HSE06+D3 predicts that AgHg₂BSe₄ in No. 82 has an E_f of -0.2 eV atom⁻¹. r2SCAN+rVV10 predicts that Ba₃PtO in No. 221 has a ρ_calc of 7.14 g/cm3, an E_compound − E_competing phases of 184 meV atom⁻¹, a cohesion energy of 4.48 eV atom⁻¹ and an electronic DOS g(E_F) of 0.69 per eV per atom. HSE06 gives Na4GeTe4 in P-421c a theoretical minimum direct energy gap of 1.28 eV and a theoretical E_g (with SOC) of 1.20 eV. r2SCAN+rVV10 gives the (0001) surface plane of NaAcS₂ in No. 166 an ionisation energy of 4.3 eV.